Simulation summary

r2SCAN predicts that Mo2PbCs2O8 (space group P-3m1) has a magnetic moment of 0.00 μB/atom.
r2SCAN predicts that niggliite (SnPt) has a magnetic moment of 0.00 μB/atom.
r2SCAN gives silicon(IV) oxide (space group C222_1) a magnetic moment of 0.00 μB/atom.
r²SCAN+U gives MoAlBa2O6 (space group I4/mmm) a magnetic moment of 0.00 μB/atom.
r2SCAN predicts that Rh3Be4 (space group I4/mmm) has a magnetic moment of 0.00 μB/atom.
r2SCAN predicts that Ni4ZrP2 (space group P4_2/mnm) has a magnetic moment of 0.00 μB/atom.
r2SCAN gives NaB2F7 (space group C2/c) a magnetic moment of 0.00 μB/atom.
r2SCAN gives UGeO4 (space group I4_1/amd) a magnetic moment of 0.00 μB/atom.